Calculated properties

arsenic (As) [P-3m1]; r2SCAN+rVV10; real part of the dielectric function at 633 nm: 14; imaginary part of the dielectric constant at a wavelength of 633 nm: 3.7
EuGaAl3 [I4mm]; r2SCAN meta-GGA; real part of the dielectric function at 633 nm: 7.1; imaginary part of the dielectric constant at a wavelength of 633 nm: 24
LaAgZn [Imm2]; r2SCAN meta-GGA; real part of the dielectric function at 633 nm: -10; imaginary part of the dielectric constant at a wavelength of 633 nm: 15
HfZrMnIr [F-43m]; r2SCAN meta-GGA; real part of the dielectric function at 633 nm: 12; imaginary part of the dielectric constant at a wavelength of 633 nm: 21
Sc3Pd2Zn7 [R-3m]; r2SCAN meta-GGA; real part of the dielectric function at 633 nm: -5.8; imaginary part of the dielectric constant at a wavelength of 633 nm: 7.8
La2Pd3Al [P6_3/mmc]; r2SCAN meta-GGA; real part of the dielectric function at 633 nm: -6.5; imaginary part of the dielectric constant at a wavelength of 633 nm: 22
Ba3Ag2Sn9 [Immm]; r2SCAN meta-GGA; real part of the dielectric function at 633 nm: -0.83; imaginary part of the dielectric constant at a wavelength of 633 nm: 23
CaLaY2As4 [P2/m]; r2SCAN+rVV10; real part of the dielectric function at 633 nm: 4.0; imaginary part of the dielectric constant at a wavelength of 633 nm: 6.5